DFT results

AlGaPd (F$\bar{4}$3m) by HISS -> calculated energy gap 0.00 eV
ilmenite-type zinc metasilicate, -1.5% uniaxial strain along [1-100] by r²SCAN -> calculated energy gap 4.73 eV
ordered Hf$_{0.5}$Ti$_{1.5}$SiC$_3$ (P3m1), -1.5% biaxial strain in the (0001) plane by DD-PBE0 -> calculated energy gap 0.95 eV
Sn3Si11 (I-4m2) by SOGGA -> calculated energy gap 0.00 eV